{"formula": "chalcostibite-type CuSbSe2", "case": "-1.2% (010) biaxial strain", "xc": "PBEsol0", "computed smallest direct gap [eV]": 1.977}